Crystal & Space group & Case & Theory & Net moment [μB per atom] \\
\hline
MnIrCoSn & F$\bar{4}$3m, no. 216 & +2% uniaxial strain along [110] & r2SCAN & 1.27 \\